Computed values

* Ag (Fm-3m), unsupported (100) film with a thickness of 3.08 nm, made, 15 ML, T = 300 K, I ∥ [001]: PBEsol + non-self-consistent spin-orbit coupling on rescaled r2SCAN geometries (remark: not checked against measurements) ballistic conductance per width G/W at -0.2 eV relative to the Fermi level 32.4 G₀/nm, ballistic conductance per width G/W at -0.1 eV relative to the Fermi level 32.6 G₀/nm, ballistic conductance per width G/W at +0.1 eV relative to the Fermi level 33.6 G₀/nm, ballistic conductance per width G/W at +0.2 eV relative to the Fermi level 33.9 G₀/nm
* CoSi2 (Fm-3m), free-standing 2.97 nm thick (111) film, 29 atomic layers, both faces Si-terminated and cut 1.53 Å above the next Si layer, 300 K, current along [10-1]: PBEsol on rescaled r2SCAN geometries (remark: not checked against measurements) ballistic conductance divided by width (G_b/W) 28.7 G₀/nm, ballistic conductance per unit cross-sectional area 0.749 ×10¹⁵ S/m², specific ballistic conductance (G/A) divided by its bulk value 0.931, fraction of bulk conductivity at the same constant scattering time 0.743
* Ru (P63/mmc), unsupported (11-20) film with a thickness of 0.68 nm, made, 5 ML, T = 300 K, I ∥ [0001]: r²SCAN (remark: not checked against measurements; magnetic here, unlike the bulk, perhaps spuriously; functionals differ widely on its moments) ballistic conductance per width G/W at -0.2 eV relative to the Fermi level 10.5 G₀/nm, ballistic conductance per width G/W at -0.1 eV relative to the Fermi level 9.98 G₀/nm, ballistic conductance per width G/W at +0.1 eV relative to the Fermi level 10.4 G₀/nm, ballistic conductance per width G/W at +0.2 eV relative to the Fermi level 10.8 G₀/nm
* WC (P-6m2), unsupported (0001) film with a thickness of 1.28 nm, made, conduction along [1-100] at 300 K, 9 layers of atoms, each face ending in tungsten: PBEsol on rescaled r2SCAN geometries (remark: not checked against measurements) ballistic conductance divided by width (G_b/W) 6.99 G₀/nm, ballistic conductance per unit cross-sectional area 0.426 ×10¹⁵ S/m², specific ballistic conductance (G/A) divided by its bulk value 1.40, fraction of bulk conductivity at the same constant scattering time 1.44
* Cu (Fm-3m), free-standing 1.43 nm thick (100) film, 8 atomic layers, 300 K, current along [011]: RPBE on rescaled r2SCAN geometries (remark: not checked against measurements) ballistic conductance divided by width (G_b/W) 20.5 G₀/nm, ballistic conductance per unit cross-sectional area 1.08 ×10¹⁵ S/m², specific ballistic conductance (G/A) divided by its bulk value 0.968, fraction of bulk conductivity at the same constant scattering time 0.893
* Au (Fm-3m), unsupported (111) film with a thickness of 1.91 nm, made, 8 ML, T = 300 K, I ∥ [10-1]: PBEsol + non-self-consistent spin-orbit coupling on rescaled r2SCAN geometries (remark: not checked against measurements) ballistic conductance per width G/W at -0.2 eV relative to the Fermi level 22.0 G₀/nm, ballistic conductance per width G/W at -0.1 eV relative to the Fermi level 22.4 G₀/nm, ballistic conductance per width G/W at +0.1 eV relative to the Fermi level 23.1 G₀/nm, ballistic conductance per width G/W at +0.2 eV relative to the Fermi level 23.0 G₀/nm
* RhAl (Pm-3m), unsupported (110) film with a thickness of 1.47 nm, made, 7 ML, T = 300 K, I ∥ [001]: PBEsol on rescaled r2SCAN geometries (remark: not checked against measurements) ballistic conductance per width G/W at -0.2 eV relative to the Fermi level 10.7 G₀/nm, ballistic conductance per width G/W at -0.1 eV relative to the Fermi level 11.1 G₀/nm, ballistic conductance per width G/W at +0.1 eV relative to the Fermi level 11.1 G₀/nm, ballistic conductance per width G/W at +0.2 eV relative to the Fermi level 11.0 G₀/nm
* Al (Fm-3m), unsupported (110) film with a thickness of 1.83 nm, made, 13 ML, T = 300 K, I ∥ [1-10]: r²SCAN (remark: not checked against measurements) ballistic conductance per width G/W at -0.2 eV relative to the Fermi level 28.7 G₀/nm, ballistic conductance per width G/W at -0.1 eV relative to the Fermi level 30.4 G₀/nm, ballistic conductance per width G/W at +0.1 eV relative to the Fermi level 31.8 G₀/nm, ballistic conductance per width G/W at +0.2 eV relative to the Fermi level 32.1 G₀/nm
* RuSi (Pm-3m), unsupported (111) film with a thickness of 0.42 nm, made, conduction along [10-1] at 300 K, 5 layers of atoms, each face ending in silicon: r²SCAN (remark: not checked against measurements) ballistic conductance divided by width (G_b/W) 4.73 G₀/nm, ballistic conductance per unit cross-sectional area 0.871 ×10¹⁵ S/m², specific ballistic conductance (G/A) divided by its bulk value 2.02, fraction of bulk conductivity at the same constant scattering time 1.26
* Ir (Fm-3m), unsupported (111) film with a thickness of 1.11 nm, made, 5-atomic-layer slab, ordered N adsorption on the top side at a coverage of 7.8 × 10¹⁴ atoms/cm², conduction along [10-1] at 300 K: PBEsol on rescaled r2SCAN geometries (remark: not checked against measurements) ballistic conductance divided by width (G_b/W) 20.6 G₀/nm, ballistic conductance per unit cross-sectional area 1.44 ×10¹⁵ S/m², specific ballistic conductance (G/A) divided by its bulk value 0.706, fraction of bulk conductivity at the same constant scattering time 0.460, ballistic conductance relative to the clean film along the same crystal direction 0.780
* NiAl (Pm-3m), unsupported (110) film with a thickness of 1.21 nm, made, 6 ML, T = 300 K, I ∥ [1-10]: r²SCAN (remark: not checked against measurements) ballistic conductance divided by width (G_b/W) 13.7 G₀/nm, ballistic conductance per unit cross-sectional area 0.875 ×10¹⁵ S/m², specific ballistic conductance (G/A) divided by its bulk value 0.851, fraction of bulk conductivity at the same constant scattering time 0.771
* MoSi2 (I4/mmm), unsupported (101) film with a thickness of 1.19 nm, made, [010] transport at 300 K, 12 atomic layers, two Si-terminated surfaces with an as-cut outer Si–Mo interlayer distance of 0.99 Å: r²SCAN (remark: not checked against measurements) ballistic conductance per width G/W at -0.2 eV relative to the Fermi level 8.31 G₀/nm, ballistic conductance per width G/W at -0.1 eV relative to the Fermi level 8.21 G₀/nm, ballistic conductance per width G/W at +0.1 eV relative to the Fermi level 6.44 G₀/nm, ballistic conductance per width G/W at +0.2 eV relative to the Fermi level 5.37 G₀/nm